First-principles data

PtPd5 [P-6m2] by DFT (PBEsol) => lowest optical phonon at the zone centre (negative if imaginary) 31.39 cm⁻¹
orthorhombic GaAgSc [Immm, orthorhombic], (100) surface plane, 4.5 Å film by hybrid DFT (HSE06) => computed band gap 0.0 eV